* trigonal HfWCN (P3m1, #156): GGA-PBE density of electronic states g(E) within roughly 0.2 eV on either side of the Fermi level 0.385 states/eV per atom, mean Fermi speed 3.521 10⁵ m/s, ħω_p (directional average) 3.590 eV, in-plane Drude plasma frequency 4.293 eV, unscreened plasma frequency along c 1.343 eV, mean ρ_0 × λ over crystal directions 15.64 10⁻¹⁶ Ω m²
* trigonal RuCo2Si6 (P-3m1, #164), at 20 GPa: LAK density of electronic states g(E) within roughly 0.2 eV on either side of the Fermi level 0.293 states/eV per atom
* hexagonal Hf3P2S3 (P-62m, #189), -0.5% biaxial strain in the (0001) plane: GGA-PBE density of electronic states g(E) within roughly 0.2 eV on either side of the Fermi level 0.153 states/eV per atom, strain energy E_s 1.190 meV/atom, average in-plane normal stress (+ tensile, − compressive) -1.662 GPa
* rhombohedral InPbTe (R-3m, #166): vdW-DF-cx density of electronic states g(E) within roughly 0.2 eV on either side of the Fermi level 0.219 states/eV per atom
* La2RuAlO6 (P4/mmm), at 12 GPa: RPBE density of electronic states g(E) within roughly 0.2 eV on either side of the Fermi level 0.335 states/eV per atom
* monoclinic Pb2Ge3Si3 (Cm, #8): GGA-PBE (remark: doubtful) density of electronic states g(E) within roughly 0.2 eV on either side of the Fermi level 0.053 states/eV per atom
* hexagonal CdGeSe2 (P-6m2, #187): r2SCAN+rVV10 (remark: doubtful) density of electronic states g(E) within roughly 0.2 eV on either side of the Fermi level 0.288 states/eV per atom
* MoReS4 (P-6m2): PBE+D3(BJ) density of electronic states g(E) within roughly 0.2 eV on either side of the Fermi level 0.571 states/eV per atom
* tetragonal CaPd2P2 (I4/mmm, #139): WC density of electronic states g(E) within roughly 0.2 eV on either side of the Fermi level 0.376 states/eV per atom
* trigonal ZrNb2N3 (P-3m1, #164), on the lattice of TiNb2N3: LDA (VWN) density of electronic states g(E) within roughly 0.2 eV on either side of the Fermi level 0.381 states/eV per atom
* hexagonal Zr4CdAlC2 (P-6m2, #187): r²SCAN density of electronic states g(E) within roughly 0.2 eV on either side of the Fermi level 0.505 states/eV per atom
* AuCu2Sn (P-6m2): rSCAN density of electronic states g(E) within roughly 0.2 eV on either side of the Fermi level 0.407 states/eV per atom, mean Fermi speed 10.08 10⁵ m/s